Task: estimate the MS-B86bl result for MgCd4Zn3Te8 (space group P3m1).
Answer: calculated bandgap energy 0.92 eV